Simulation summary

Crystal	Space group	Case	Method	Remark	Effective mass of electrons [m_e]	measured
Mg6O5Se	C2/m	-	DFT (r2SCAN)	-	0.31	-
Pb3ZnSTe3	R3m	on the lattice of Cd3ZnSTe3	DFT (r2SCAN)	doubtful: a control may not isolate what it is meant to, or may not be quite as described	0.38	-
CoAsO4	Pnc2	-	DFT-PBEsol	doubtful: the gap is so narrow that the bands may be inverted	1.22	-
stibnite diantimony trisulfide	-	biaxial ε_∥ = -0.75%, (100) plane	r2SCAN+D3(BJ)	-	0.41	-
H2CdF4	C2/m	at 5 GPa	hybrid DFT (HSE06)	-	0.49	-
gamma-magnesium dihydride	Pbcn	ε = +1.6% along [010], all other strain components zero	hybrid DFT (HSE06)	-	0.51	-
3R-moly disulfide	R3m	strained +3% in shear between [1-100] and [0001]	HSE06+D3	doubtful	0.60	MoS2 (P63/mmc): electron mass = 0.85 m_e (approximate, electron-doped surface layer, density of order 1e13 cm-2, ARPES)
NaCaAs	F-43m	-	hybrid DFT (HSE06)	-	0.19	-